At the DFT-PBEsol level, TiCoS$_2$ in P-31m, #162 (remark: doubtful: the cell and its end members may not have kept one structure) shows an energy of mixing ΔE$_{mix}$ (reference states: TiS and CoS, both in space group P63/mmc) of 85.37 meV/atom.